DFT results

With RPBE//r²SCAN+rVV10, we obtain for the reaction O-SiPh(OMe)2* + H2O → O-SiPh(OH)(OMe)* + MeOH (co-reactant's ligand exchange; following O-H* + SiPh(OMe)3 → O-SiPh(OMe)2* + MeOH; the grafted Si is bonded to one O of the surface) on amorphous SiO2 with 4.1 OH per nm² (1.45 nm² cell) (remark: r2SCAN+rVV10 missed its lab check on barriers; a higher saddle may lie on the way; one patch of a glass that a learned potential made) a transition-state energy relative to the adsorbed state of 1.63 eV, a saddle-point energy relative to the separated reactants of 1.53 eV and a reverse activation energy from the adsorbed products of 1.21 eV.